We ran HSE06 on TiTa2W3 in Amm2, no. 38 and found that its near-Fermi-level density of states (DOS, window half-width ≈ 0.2 eV) is 0.730 states/eV per atom.
We ran r²SCAN+rVV10 on NbPt2S3Se3 in P3m1 and found that its near-Fermi-level density of states (DOS, window half-width ≈ 0.2 eV) is 0.267 states/eV per atom.
When TiVP in Pmmn, no. 59 is calculated with MS-B86bl, the near-Fermi-level density of states (DOS, window half-width ≈ 0.2 eV) is 0.579 states/eV per atom.
We ran WC on MgCd2Sb2 in P-3m1 (on the lattice of MgCd2As2) and found that its near-Fermi-level density of states (DOS, window half-width ≈ 0.2 eV) is 0.201 states/eV per atom.